[DFT-r2SCAN] amorphous InGaZnO4 of low density (5.53 g/cm³), In atom (bonded to 5 O and 1 H; to 6 O without the defect; 1.92 Å from the defect) at an O vacancy holding two H (charge 0; as two H on metals; the missing O was bonded to 2 In and 1 Zn; nearest metals In at 2.0 Å, Zn at 2.1 Å, In at 2.1 Å, Zn at 3.6 Å and Zn at 3.6 Å) (remark: not checked against measurements; a learned potential made the glass; with the core hole its sign may differ): initial-state contribution to the In 1s binding energy shift from the average over In atoms in the defect-free film = 0.47 eV, initial-state In 1s core-level shift (CLS) from the same atom's binding energy in the pristine structure = 0.67 eV